cyclo[CCHCH(O)CHCH] adsorbed on Ir(100) / rev-vdW-DF2 / net charge of the adsorbed species by Bader analysis -0.77 e / adsorbate-induced work function change, one adsorbate per 1.19 nm² -0.77 eV / harmonic ν_max of the adsorbate 3070 cm^-1
MoCp2Cl2 adsorbed on Mo(110) precovered with 11.4 H per nm², 1.75 nm² cell / rev-vdW-DF2 (remark: an adsorbed state may be short-lived) / net charge of the adsorbed species by Bader analysis -0.40 e / change in surface work function after adsorption -1.44 eV / harmonic ν_max of the adsorbate 3166 cm^-1
HCO adsorbed on Ru(10-15) precovered with 2.4 Me-amd per nm², 1.69 nm² cell, Me-amd: N,N'-dimethylacetamidinate / rev-vdW-DF2 (remark: an adsorbed state may be short-lived) / net charge of the adsorbed species by Bader analysis -0.88 e / change in surface work function after adsorption -0.05 eV / harmonic ν_max of the adsorbate 1812 cm^-1
SiH3 adsorbate on the Si-terminated (111) surface of CoSi2 precovered with 4.0 C₅H₅ per nm², 1.49 nm² cell / rev-vdW-DF2 (remark: the layer rearranges into a higher form than its reference, and a lower one may exist; the layer has a lower arrangement that the search missed) / net charge of the adsorbed species by Bader analysis -0.05 e / change in surface work function after adsorption 0.10 eV / harmonic ν_max of the adsorbate 2101 cm^-1
CHCCHCHCHCC adsorbed on Rh(100) / rev-vdW-DF2 / net charge of the adsorbed species by Bader analysis -0.82 e / adsorbate-induced work function change, one adsorbate per 1.16 nm² -0.66 eV / harmonic ν_max of the adsorbate 3045 cm^-1
CH2CH on η2-CuAl(001) with mixed Al/Cu termination (cell axes ordered b < c < a) / rev-vdW-DF2 / net charge of the adsorbed species by Bader analysis -1.89 e / adsorbate-induced work function change, one adsorbate per 1.23 nm² 0.19 eV / harmonic ν_max of the adsorbate 2910 cm^-1
CH2C adsorbed on Al/Cu-terminated θ-CuAl2(101) / rev-vdW-DF2 (remark: the surface itself rearranges) / net charge of the adsorbed species by Bader analysis -1.44 e / adsorbate-induced work function change, one adsorbate per 1.41 nm² -0.10 eV / harmonic ν_max of the adsorbate 3028 cm^-1